{"compound": "Ti(0001)/rhombohedral trifluoride-type AlF3(01−12) interface", "method": "r2SCAN+rVV10", "remark": "this method failed a lab check: a work of adhesion's change between two substrates", "work of separation [J/m^2]": 1.39, "adhesion work (no more than twice the surface energy of the metal) [J/m^2]": 1.39, "Young's contact angle [deg]": 115}
{"compound": "rhombohedral MgB9N(0001)/trigonal MgO2H2(0001)", "method": "r2SCAN+rVV10", "work of separation [J/m^2]": 0.53, "minimum interfacial distance [Å]": 2.09, "interface dipole potential [eV]": 2.82}
{"compound": "TiN(001)/rock salt-type NaCl(001) interface", "method": "r2SCAN+rVV10", "remark": "this method failed a lab check: a work of adhesion's change between two substrates", "work of separation [J/m^2]": 0.34, "adhesion work (no more than twice the surface energy of the metal) [J/m^2]": 0.34, "Young's contact angle [deg]": 144}
{"compound": "CsCl-type LiTl(110)/tetragonal TaO2(100)", "method": "r2SCAN+rVV10", "work of separation [J/m^2]": 0.95, "minimum interfacial distance [Å]": 1.78, "ΔΦ (LiTl relative to TaO2) [eV]": -0.83}
{"compound": "cubic HfN(100)/rhombohedral SrCN2(01-12)", "method": "r2SCAN+rVV10", "remark": "this method failed a lab check: work of separation", "work of separation [J/m^2]": 0.81}
{"compound": "orthorhombic Ba2ZnBi2(011)/tetragonal Ba2ZrO4(110)", "method": "r2SCAN+rVV10", "work of separation [J/m^2]": 0.88, "minimum interfacial distance [Å]": 2.47, "interface dipole potential [eV]": 0.58}
{"compound": "hexagonal La(0001)/rhombohedral PdCoO2(0001)", "method": "r2SCAN+rVV10", "work of separation [J/m^2]": 5.48, "minimum interfacial distance [Å]": 2.25, "ΔΦ (La relative to PdCoO2) [eV]": -4.51}
{"compound": "tetragonal Cu2S(100)/tetragonal AlInP2(100) [zincblende (110)]", "method": "r2SCAN+rVV10", "work of separation [J/m^2]": 0.90, "minimum interfacial distance [Å]": 2.27, "interface dipole potential [eV]": -0.04}
{"compound": "Pnma LaRhO3(100) on Pnma Sb2S3(100)", "method": "r2SCAN+rVV10", "work of separation [J/m^2]": 1.01, "minimum interfacial distance [Å]": 2.14, "interface dipole potential [eV]": -0.90}
{"compound": "cubic ScAuSn(110)/tetragonal AgAlSe2(101)", "method": "r2SCAN+rVV10", "work of separation [J/m^2]": 1.43, "minimum interfacial distance [Å]": 2.52, "interface dipole potential [eV]": -0.40}
{"compound": "Fddd TiSi2(001) on Pnma Sb2Se3(100)", "method": "r2SCAN+rVV10", "remark": "this method failed a lab check: work of separation", "work of separation [J/m^2]": 1.07}
{"compound": "B2 TbMg(100)/delafossite CuCrO2(1-102)", "method": "r2SCAN+rVV10", "remark": "this method failed a lab check: work of separation", "work of separation [J/m^2]": 2.85}
{"compound": "rhombohedral Pt2Te3(0001)/orthorhombic Ba2ZnBi2(110)", "method": "r2SCAN+rVV10", "remark": "this method failed a lab check: work of separation", "work of separation [J/m^2]": 0.55}
{"compound": "bcc Cr(111)/cubic Mg2Sn(111)", "method": "r2SCAN+rVV10", "remark": "this method failed a lab check: work of separation", "work of separation [J/m^2]": 2.02}
{"compound": "δ-NbN(100)/cubic C(100)", "method": "r2SCAN+rVV10", "remark": "this method failed a lab check: work of separation", "work of separation [J/m^2]": 2.95}
{"compound": "tetragonal Sr2Nb5O9(001)/hexagonal TaSi2(0001)", "method": "r2SCAN+rVV10", "work of separation [J/m^2]": 2.28, "minimum interfacial distance [Å]": 2.31, "ΔΦ (Sr2Nb5O9 relative to TaSi2) [eV]": -1.57}
{"compound": "hexagonal TaSi2(10-10)/cubic MgSe2(100)", "method": "r2SCAN+rVV10", "remark": "this method failed a lab check: work of separation", "work of separation [J/m^2]": 1.78}
{"compound": "Zr(0001)/rhombohedral oxyfluoride-type YOF(0001) interface", "method": "r2SCAN+rVV10", "remark": "this method failed a lab check: a work of adhesion's change between two substrates", "work of separation [J/m^2]": 0.80, "adhesion work (no more than twice the surface energy of the metal) [J/m^2]": 0.80, "Young's contact angle [deg]": 126}
{"compound": "F-43m ZrCoBi(110) on P21/m ZrS3(001)", "method": "r2SCAN+rVV10", "work of separation [J/m^2]": 1.24, "minimum interfacial distance [Å]": 2.29, "interface dipole potential [eV]": -1.05}
{"compound": "In(101) on N-ended TaN(11−21) (ε-TaN structure)", "method": "r2SCAN+rVV10", "work of separation [J/m^2]": 1.42, "adhesion work (no more than twice the surface energy of the metal) [J/m^2]": 1.03, "Young's contact angle [deg]": 0, "interfacial separation [Å]": 1.88}
{"compound": "Pm-3m LaPd3(110) on Pm-3m VTc(110)", "method": "r2SCAN+rVV10", "work of separation [J/m^2]": 4.19, "minimum interfacial distance [Å]": 2.50, "ΔΦ (LaPd3 relative to VTc) [eV]": -0.65}
{"compound": "tetragonal SrNb4O6(001)/1T-PtTe2(0001)", "method": "r2SCAN+rVV10", "work of separation [J/m^2]": 0.96, "minimum interfacial distance [Å]": 3.20, "ΔΦ (SrNb4O6 relative to PtTe2) [eV]": -2.73}
{"compound": "Ir(111)/fluorite-type SrF2(110) interface", "method": "r2SCAN+rVV10", "remark": "this method failed a lab check: a work of adhesion's change between two substrates", "work of separation [J/m^2]": 0.53, "adhesion work (no more than twice the surface energy of the metal) [J/m^2]": 0.53, "Young's contact angle [deg]": 145}
{"compound": "Ir(001)/ZrO2(100) (polar orthorhombic hafnia type) interface", "method": "r2SCAN+rVV10", "remark": "this method failed a lab check: a work of adhesion's change between two substrates", "work of separation [J/m^2]": 2.02, "adhesion work (no more than twice the surface energy of the metal) [J/m^2]": 2.02, "Young's contact angle [deg]": 116}
{"compound": "P63/mmc Pm(0001) on Fm-3m NbN(100)", "method": "r2SCAN+rVV10", "work of separation [J/m^2]": 2.43, "minimum interfacial distance [Å]": 2.42, "ΔΦ (Pm relative to NbN) [eV]": 0.20}
{"compound": "tetragonal PrOCl(001)/half-Heusler VFeSb(100)", "method": "r2SCAN+rVV10", "work of separation [J/m^2]": 1.11, "minimum interfacial distance [Å]": 2.40, "interface dipole potential [eV]": -0.16}
{"compound": "Cmcm ScGe2(010) on P63/m Si3N4(10-10)", "method": "r2SCAN+rVV10", "remark": "this method failed a lab check: work of separation", "work of separation [J/m^2]": 2.40}
{"compound": "fcc Rh(111)/tetragonal InGaP2(100) [zincblende (110)]", "method": "r2SCAN+rVV10", "remark": "this method failed a lab check: work of separation", "work of separation [J/m^2]": 3.06}
{"compound": "marcasite-type CuSe2(010)/tetragonal Cu2HgGeS4(110)", "method": "r2SCAN+rVV10", "remark": "this method failed a lab check: work of separation", "work of separation [J/m^2]": 0.62}
{"compound": "Pm-3m SrTiO3(110) on Fm-3m Mg2Ge(111)", "method": "r2SCAN+rVV10", "work of separation [J/m^2]": 0.97, "minimum interfacial distance [Å]": 1.94, "interface dipole potential [eV]": 0.58}
{"compound": "β-YSF(0001)/PuBr3-type DyCl3(001)", "method": "r2SCAN+rVV10", "work of separation [J/m^2]": 0.62, "minimum interfacial distance [Å]": 2.17, "interface dipole potential [eV]": -0.30}
{"compound": "CuZn(110)/A-type sesquioxide-type La2O3(0001) interface", "method": "r2SCAN+rVV10", "remark": "this method failed a lab check: a work of adhesion's change between two substrates", "work of separation [J/m^2]": 0.81, "adhesion work (no more than twice the surface energy of the metal) [J/m^2]": 0.81, "Young's contact angle [deg]": 120}